TaTiMo2 in C2/m / EAM (force field) / modulus of rigidity (Hill average) 85.55 GPa / Hill-averaged Young's modulus 224.5 GPa / Poisson's ratio ν_H in the Hill approximation 0.312 / longitudinal sound velocity v_l (polycrystalline) 5.445 km s⁻¹ / isotropic aggregate V_S 2.846 km s⁻¹ / θ_D from elastic constants 372.1 K
ordered Al0.5In0.5Ni in P6_3/mmc / SevenNet-0 (machine-learned potential) / atomic volume 14.6 A^3/atom